Simulation summary

Crystal, Symmetry, System, Functional, Remark, Result
Mn3TiS6, "R3, #146", at a temperature of 300 K, DFT (r2SCAN), "metallic, and in good metals electrons carry most of the heat; the lattice part leaves out scattering by electrons, so may be too high", phonon thermal conductivity 3.0 W/(m K); κ_L (isotopically pure) 3.0 W/(m K); lattice thermal conductivity at a crystallite size of 100 nm 2.3 W/(m K); phonon thermal diffusivity D_ph 1.5 mm²/s; isochoric heat capacity Cv 2.08 MJ/(m³ K); heat-capacity-weighted relative anharmonic linewidth (% of phonon frequency) 2.9
SrMnSbO6, "P312, #149", at a temperature of 300 K, r²SCAN+U, -, lattice thermal conductivity (κ_l) along [100] 3.1 W/(m K); b-axis lattice thermal conductivity 3.1 W/(m K); κ_ph ∥ c 2.5 W/(m K)
Sr2GeO4, P21/c, at 300 K, DFT (r2SCAN), -, phonon thermal conductivity 2.0 W/(m K); κ_L (isotopically pure) 2.0 W/(m K); lattice thermal conductivity at a crystallite size of 100 nm 1.7 W/(m K); phonon thermal diffusivity D_ph 0.90 mm²/s; isochoric heat capacity Cv 2.24 MJ/(m³ K); heat-capacity-weighted relative anharmonic linewidth (% of phonon frequency) 3.4
BiScO4, "P2/c, #13", at a temperature of 600 K, DFT (r2SCAN), -, lattice thermal conductivity (κ_l) along [100] 5.4 W/(m K); b-axis lattice thermal conductivity 4.7 W/(m K); κ_ph ∥ c 5.8 W/(m K)
α-GaGeTe, -, at a temperature of 600 K, r²SCAN+rVV10, -, lattice thermal conductivity (κ_l) along [100] 9.1 W/(m K); b-axis lattice thermal conductivity 9.1 W/(m K); κ_ph ∥ c 0.94 W/(m K)
RhF4, "Fdd2, #43", at a temperature of 300 K, DFT (r2SCAN), -, phonon thermal conductivity 4.9 W/(m K); κ_L (isotopically pure) 4.9 W/(m K); lattice thermal conductivity at a crystallite size of 100 nm 3.3 W/(m K); phonon thermal diffusivity D_ph 1.9 mm²/s; isochoric heat capacity Cv 2.64 MJ/(m³ K); heat-capacity-weighted relative anharmonic linewidth (% of phonon frequency) 2.2
Zn2GaO2N, "Cmc2_1, #36", at a temperature of 600 K, DFT (r2SCAN), -, lattice thermal conductivity (κ_l) along [100] 14 W/(m K); b-axis lattice thermal conductivity 16 W/(m K); κ_ph ∥ c 17 W/(m K)
chalcopyrite MgSnAs2, -, at a temperature of 300 K, r²SCAN+rVV10, -, phonon thermal conductivity 13 W/(m K); κ_L (isotopically pure) 13 W/(m K); lattice thermal conductivity at a crystallite size of 100 nm 4.8 W/(m K); phonon thermal diffusivity D_ph 9.3 mm²/s; isochoric heat capacity Cv 1.41 MJ/(m³ K); heat-capacity-weighted relative anharmonic linewidth (% of phonon frequency) 0.76
MgBeSe2, "I-42d, #122", at a temperature of 600 K, DFT (r2SCAN), -, lattice thermal conductivity (κ_l) along [100] 8.9 W/(m K); b-axis lattice thermal conductivity 8.9 W/(m K); κ_ph ∥ c 7.8 W/(m K)
MgZrN2, "Pnma, #62", at a temperature of 600 K, DFT (r2SCAN), -, phonon thermal conductivity 10 W/(m K); κ_L (isotopically pure) 10 W/(m K); lattice thermal conductivity at a crystallite size of 100 nm 6.2 W/(m K); phonon thermal diffusivity D_ph 3.5 mm²/s; isochoric heat capacity Cv 2.87 MJ/(m³ K); heat-capacity-weighted relative anharmonic linewidth (% of phonon frequency) 2.6
K4GeO4, P-1, at 300 K, DFT (r2SCAN), -, phonon thermal conductivity 1.1 W/(m K); κ_L (isotopically pure) 1.1 W/(m K); lattice thermal conductivity at a crystallite size of 100 nm 1.0 W/(m K); phonon thermal diffusivity D_ph 0.58 mm²/s; isochoric heat capacity Cv 1.93 MJ/(m³ K); heat-capacity-weighted relative anharmonic linewidth (% of phonon frequency) 5.8
MgSiS3, P21/m, at 300 K, r²SCAN+rVV10, -, phonon thermal conductivity 5.9 W/(m K); κ_L (isotopically pure) 5.9 W/(m K); lattice thermal conductivity at a crystallite size of 100 nm 4.2 W/(m K); phonon thermal diffusivity D_ph 3.6 mm²/s; isochoric heat capacity Cv 1.64 MJ/(m³ K); heat-capacity-weighted relative anharmonic linewidth (% of phonon frequency) 2.2